compound & space group & system & functional & result \\
\hline
Ge11Si3 & Cm & - & PET-OMAD-S (machine-learned potential) & volume 22.1 Å³ per atom \\
tetragonal InLi2Cl5 & I4/m & - & DFT (LDA) & calculated band gap 2.55 eV \\
monoclinic Fe3Ca4B2C3 & C2/m & - & DFT-PBE & largest spin moment on one atom 2.180 μB \\
W3MoSi8 & C2/m & at 2.5 GPa & revTPSS & density of states within about 0.4 eV of the Fermi level 0.115 states/eV per atom \\